DFT results

At the B2GP-PLYP-D3(BJ)//ωB97X-D3(BJ) level, the gas-phase dissociative ionization e⁻ + SiMe2(NH2)2 → SiMe2(NH2)⁺ + NH2 + 2 e⁻ (remark: not checked against measurements) shows a thermochemical onset at 0 K of 10.26 eV.